InNbF<sub>6</sub> (Fm-3m) by PET-MAD-S 1.6 (machine-learned potential) (remark: without LO-TO splitting) => maximum zone-center phonon frequency (no LO-TO splitting) 666 1/cm
Y<sub>5</sub>SbAs<sub>4</sub> (Immm) by SevenNet-l3i5 (machine-learned potential) (remark: without LO-TO splitting) => maximum zone-center phonon frequency (no LO-TO splitting) 188 1/cm